First-principles data

We ran ωB97M-V//r2SCAN+rVV10 on a neutral C atom on Si's site in H-covered Si(001)-2×1, strained by −1.5% in its plane (periodic surface cell, 2.29 nm²) (remark: r2SCAN+rVV10 missed its lab check) and found that its ΔE_seg (L9 → L1, surface layer), <0 favourable is -0.79 eV, its energy of the atom in the second layer relative to the ninth layer is -0.52 eV, its E_seg(9→3), inter-row site, negative = favourable is 0.40 eV, its layer-9-to-layer-3 segregation energy, beneath-dimer-row position, negative values favour segregation is -0.60 eV, its layer-9-to-layer-4 segregation energy, inter-row position, negative values favour segregation is 0.28 eV and its energy change on moving the atom from the ninth to the fourth layer, beneath a dimer row is -0.46 eV. We ran r2SCAN on an O atom (bonded to 2 Ga and 2 Zn; 3.32 Å from the defect) at an O vacancy (charge 0; the missing O was bonded to 1 In, 1 Ga and 2 Zn; nearest metals Ga at 1.6 Å, Zn at 1.7 Å, In at 2.4 Å, Zn at 2.6 Å and Zn at 3.3 Å) in amorphous phase of In-Ga-Zn-O with 1:1:4 cation stoichiometry (remark: not checked against measurements; a learned potential made the glass; with the core hole its sign may differ) and found that its ΔE_B(O 1s, initial state) with respect to the pristine-film O average is 0.39 eV and its defect-induced initial-state shift in the O 1s binding energy of the same atom is -0.17 eV. When a pair made of a substitutional Al impurity at the Si site and a substitutional O impurity at the N site in β-silicon nitride [P63/m] (charge 0, on the N site with 3 Si at 1.73 Å, atom: Al with 3 N at 1.81 Å and 1 O at 1.89 Å, part of the defect) is calculated with r2SCAN ΔSCF (remark: such values missed their lab check, which had only other elements), the ΔE_B(Al 2p) relative to Al_Si (q = -1) is 1.35 eV, the Al 2p initial-state CLS vs. Al_Si (q = -1) is 1.28 eV and the final-state contribution to the Al 2p core-level shift relative to Al on the Si site in charge state -1 is 0.07 eV. When the aqueous oxidation of the Si-Si bond of Si(SiH3)2(OH)-SiH3 (a cluster model of silicon) by peracetic acid with HF (3 further explicit waters, etchant at 1 mol/L, its parts already together, an alternative to the lowest path found, one-step oxidation) is calculated with ωB97M-V/C-PCM//B3LYP-D4 (remark: this method missed its lab check), the largest free energy barrier at 25 °C measured from the reactants or any preceding minimum is 97.2 kJ mol⁻¹. We ran r2SCAN+rVV10 on CF3 adsorbed on bare Co(0001) (coverage 1.19 per nm², intact) and found that its shortest C_ads–Co_surf bond distance is 1.96 Å and its largest change in d(C–F) from the free to the adsorbed molecule is 0.112 Å. When the aqueous oxidation of the Si-Ge bond of SiH2(GeH3)-GeH3 (a cluster model of SiGe) by H2O2 with NH3 (3 further explicit waters, etchant at 1 mol/L, its parts already together, multistep oxidation) is calculated with ωB97M-V/C-PCM//B3LYP-D4 (remark: this method missed its lab check), the complexation free energy at 25 °C (reactant complex minus separated reactants) is 42.0 kJ mol⁻¹, the free energy of the Si–O bond-forming transition state TS1 relative to the isolated reactants at 25 °C is 65.4 kJ mol⁻¹, the ΔG(separated reactants → intermediate adduct) at 25 °C is 51.2 kJ mol⁻¹, the Gibbs energy of the second transition state relative to the separated reactants (Ge-O forms, Si-Ge breaks, O-O breaks and 2 H transfers, 25 °C) is 97.9 kJ/mol and the ΔG(separated reactants → product complex) at 25 °C is -379.3 kJ mol⁻¹. We ran optB88-vdW//rev-vdW-DF2 on Al(CH3CH(CH2)CH3)2(Me-AMD) adsorbed on the Al/Ni-terminated NiAl(110) surface (Me-amd: N,N'-dimethylacetamidinate) (remark: the same calculation in rev-vdW-DF2 missed its lab check) and found that its adsorbate binding energy (negative = attractive) is -1.66 eV and its formation energy referenced to solid Al and gas-phase CH4, NH3 and H2 is 6.44 eV. We ran HSE06 on r2SCAN geometries on an O atom (bonded to 1 Ga and 2 Zn; 3.39 Å from the defect) at interstitial H (charge -1; as a hydroxyl; nearest metals In at 2.5 Å, Ga at 2.5 Å, Ga at 2.6 Å, Zn at 2.6 Å and In at 3.1 Å) in reduced-density amorphous InGaZnO4 (ρ = 5.53 g cm⁻³) (remark: such values missed their lab check; a learned potential made the glass; metals trap two of the electrons, and in HSE06 such forms are almost never as stable as charge +1; includes a lasting rearrangement of the glass) and found that its C_Q(¹⁷O) is 6.08 MHz. We ran r2SCAN-D4//ωB97X-D3(BJ) on the gas-phase dissociative ionization e⁻ + HNiPr2 → NHiPr⁺ (rearranged) + iPr + 2 e⁻ (parent molecule: diisopropylamine) and found that its 0 K thermochemical threshold energy is 7.91 eV. When wurtzite GaN with 8.33% Yb on the cation sublattice (0 GPa, Ga44Yb4N48 quasirandom supercell, single configuration, one polar domain) is calculated with HSE06 (remark: not checked against measurements), the elastic tensor component C11 is 331 GPa, the elastic tensor component C12 is 133 GPa, the elastic tensor component C13 is 107 GPa, the elastic tensor component C33 is 337 GPa and the elastic tensor component C44 is 91 GPa. We ran r2SCAN ΔSCF on r2SCAN+rVV10 geometries on a surface Co atom (bonded to 7 Si, and to Cl of the adsorbate; 0.5 Å below the adsorbate-free surface's top heavy atom) beside reacted WCl5 (split into Cl2W (on Co and Si), 2 × Cl (on Si) and Cl (on Co and Si)) on bare CoSi2(111) slab whose topmost trilayer is Si–Co–Si (adsorption density 0.91 nm⁻²) (remark: its lab check passed, but had no case like this; its calibration, in a metal, may not carry over; other products may be lower) and found that its Co 2p3/2 core-electron binding energy (CEBE) from E_F on a scale anchored to one measured line is 778.34 eV. When an ordered monolayer of the alcohol C8H18O (R-OH → RO* + ½ H2, R = octyl) on bare W(110) substrate (4.72 molecules/nm², 1 per cell) is calculated with optB88-vdW on rev-vdW-DF2 geometries (remark: this kind of calculation missed its lab check; such changes were mostly too negative; noisy by about 0.05 eV), the Φ_coated − Φ_uncoated is -2.34 eV. We ran r2SCAN+rVV10 on adsorbed acetic acid on the bare (111) surface of aluminum (molecularly adsorbed at 0.91 per nm²) and found that its shortest C_ads–Al_surf bond distance is 2.10 Å, its shortest O_ads–Al_surf bond distance is 1.80 Å, its largest change in d(C–O) from the free to the adsorbed molecule is 0.236 Å, its largest change in d(C–H) from the free to the adsorbed molecule is 0.007 Å and its largest change in C-C bond length on adsorption is 0.007 Å. When the initial uptake of BCl3 with no inhibitor on clean silicon (100) with p(2×2) buckled dimers versus amorphous SiO2 with OH groups at a density of 4.1 nm⁻² (precursor partial pressure 10 Pa) is calculated with transition-state theory on optB88-vdW//r2SCAN+rVV10 (no better than guessing on published processes) (remark: r2SCAN+rVV10 missed its lab check on sticking probabilities; first steps on ideal surfaces, not a film's selectivity; one patch of a glass that a learned potential made; the limits are for a further step that takes 1 s or no time; the slab has a lower form; this approach missed its lab check on selectivity; uptake on bare Si may be too high), the lower bound on log10 of the ratio of the uptake rate on bare Si to that on SiO2 at 500 °C is -0.6, the lower bound on log10 of the ratio of the uptake rate on bare Si to that on SiO2 at 600 °C is -1.9, the log10 uptake rate ratio (bare Si/SiO2, 500 °C, upper bound) is 1.2 and the log10 uptake rate ratio (bare Si/SiO2, 600 °C, upper bound) is 1.5. We ran rev-vdW-DF2 on the reaction Si3H8* + F* → SiH3SiH2SiH2* + HF* on Si-terminated MnP-type RhSi(011) (axes b < a < c) (remark: not checked against measurements) and found that its energy change of the surface reaction, each species adsorbed on its own is 0.40 eV. When the reaction O-H* + MgCp2 → O-Mg(C5H5)* + CpH (first ligand exchange) on OH-terminated β-Ga2O3(010) with 5.8 terminal OH/nm² plus 5.8 bridging OH/nm² (periodic surface cell, 1.37 nm²) is calculated with r2SCAN+rVV10, the formed Mg-O bond length in the final state (FS) is 2.17 Å. When the gas-phase ion-pair formation e⁻ + BBr3(PMe3) → BBr3⁻ + PMe3⁺ + e⁻ is calculated with ωB97M-V//ωB97X-D3(BJ) (remark: not checked against measurements), the 0 K thermochemical threshold energy is 8.52 eV. We ran harmonic transition-state theory on r2SCAN+rVV10//rev-vdW-DF2 on ring opening of adsorbed cyclo[CCCH2CH2CCCHCH] to CCH2CH2CCCHCHC* on Ru(0001) (remark: the same calculation in rev-vdW-DF2 missed its lab check on barriers) and found that its log10 of the rate constant of the forward reaction in s⁻¹ at 200 °C is 8.4, its log10 of the rate constant of the forward reaction in s⁻¹ at 300 °C is 9.3, its log10 of the rate constant of the forward reaction in s⁻¹ at 400 °C is 9.9 and its common logarithm of the rate constant of the back reaction in s⁻¹ at 300 °C is 0.4. We ran PBEsol ΔSCF on r2SCAN+rVV10 geometries on a C atom (bonded to 3 H and C; one of 4 alike) of intact adsorbed SiH3(NiPr2) on bare TiN(100) surface (adsorption density 0.86 nm⁻²) (remark: its lab check passed, but had no case like this; the hole is probably overscreened in this small cell; a charge-transfer final state, so the main line may lie higher) and found that its C 1s core-electron binding energy (CEBE) from E_F on a scale anchored to one measured line is 286.10 eV. We ran r2SCAN on wurtzite GaN with 8.33% B on the cation sublattice ((0001)-oriented film at -1% biaxial strain, single Ga44B4N48 special quasirandom structure, monodomain) (remark: not checked against measurements) and found that its elastic tensor component C11 is 402 GPa, its elastic tensor component C12 is 152 GPa, its elastic tensor component C13 is 104 GPa, its elastic tensor component C33 is 426 GPa and its elastic tensor component C44 is 103 GPa. We ran PBE0-D3(BJ)/SMD//B3LYP-D4 on H3PO4-induced splitting of Si(OSiH3)F2-OSiH3 (SiO2 model cluster) at its Si–O bond with H3O⁺ as co-reactant under aqueous conditions (1 M pre-complexed etchant, +3 explicit H2O, associative route) (remark: this method missed its lab check) and found that its largest free energy barrier at 25 °C measured from the reactants or any preceding minimum is 63.3 kJ mol⁻¹ and its log10 of the Eyring rate constant per bond (s⁻¹) at 25 °C and 1 M preassociated etchant is 1.7. When the etch step (*Ge)2SiCl2 → the surface without it + SiCl2(g) (SiCl2 leaving; once the site has reacted with 1 Cl2; Ge in place of three of the site's Si neighbours) on Cl-terminated Si(100)-(2×1), one Cl per dimer atom (1.18 nm^2 surface supercell) is calculated with r2SCAN+rVV10 (remark: includes the strain of a crowded layer), the ΔZPE for the step to the separated products is -0.09 eV. When the reaction O-Mg(C5H5)* + NH3 → O-Mg(NH2)* + CpH (co-reactant's ligand exchange; following O-H* + MgCp2 → O-Mg(C5H5)* + CpH; the grafted Mg is bonded to one O and one OH of the surface) on silanol-terminated SiO2(101) in the α-cristobalite structure, α_OH = 4.9 OH/nm² (single silanols only) (periodic surface cell, 1.63 nm²) is calculated with r2SCAN+rVV10 (remark: this method missed its lab check on barriers; other bonds change too), the reverse barrier from the adsorbed products is 1.48 eV. We ran transition-state theory with Eckart tunneling on PBE0-D3(BJ)//ωB97X-D3(BJ) on the gas-phase ligand-exchange reaction Al(CH3)3 + Si2H6 → AlH(CH3)2 + CH3SiH2SiH3 (remark: not checked against measurements) and found that its log10 of the high-pressure-limit rate constant (cm³ molecule⁻¹ s⁻¹) at 100 °C is -25.5, its log10 of the high-pressure-limit rate constant (cm³ molecule⁻¹ s⁻¹) at 200 °C is -23.2, its log10 of the high-pressure-limit rate constant (cm³ molecule⁻¹ s⁻¹) at 300 °C is -21.7 and its log10 of the high-pressure-limit rate constant (cm³ molecule⁻¹ s⁻¹) at 400 °C is -20.6.